Simulation summary

Task: estimate the r²SCAN result for TiAlCu$_{3}$ (space group R-3m) (R-3m order with 37% unlike pairs) (remark: doubtful: a label or description may not fit the structure that was computed).
Answer: energy relative to the R3m order with 57% unlike pairs 32.66 meV/atom